Calculated properties

At the r2SCAN+rVV10 level, AlNaO6Pd2 (P-31m, no. 162) (along: 0 0 1) shows an ideal tensile strength σ_ideal of 7.0 GPa and a critical strain at the ideal tensile strength of 44 %. According to r2SCAN meta-GGA, Be20Co2Re (Fd-3m, no. 227) (along: 1 0 0) has an ideal tensile strength σ_ideal of 38.4 GPa and a critical strain at the ideal tensile strength of 28 %.